First-principles data

At the r²SCAN level, manganese at the symmetric [-111] tilt boundary Σ13 (431) of bcc molybdenum (substitutional solute on the Mo site, 0.99 atoms nm⁻²) (remark: the functionals differ on the solute's moment) shows a Mn solute magnetic moment of 2.71 μB.